Simulation summary

Within HSE, Ag_i in α-GaN (in its lowest form at each charge) (remark: not checked against measurements) is found to have a lowest diagonal component of the elastic dipole tensor in its principal axes, for charge state +1 and a Fermi level at the valence band edge (positive if it swells the crystal) of 21.9 eV, a middle eigenvalue of the elastic dipole tensor, charge state +1, E_F at the valence band maximum (positive for lattice expansion) of 23.5 eV and a P_1 in the +1 charge state for E_F = E_v (elastic dipole principal values ordered P_1 ≥ P_2 ≥ P_3, positive for dilatation of the crystal) of 27.2 eV.
Be_Si in low quartz (O2Si) (in its lowest form at each charge) was studied in HSE (remark: the spin is unsure; depends on the cell's size; not checked against measurements), where its lowest principal elastic dipole moment at charge 0 (positive sign: defect expands the lattice) equals -8.9 eV, its intermediate eigenvalue of the elastic dipole tensor in charge state 0 (positive for lattice expansion) equals 4.0 eV and its maximum eigenvalue of the elastic dipole tensor P_ij for q = 0 (positive = expansive) equals 9.2 eV.